Calculated properties

At the GGA-PBEsol level, Li<sub>4</sub>CdGeO<sub>4</sub> (C2/m) shows a ⟨d<sub>NN</sub>⟩ (Cd site, 2-fold coordination) of 1.994 Å.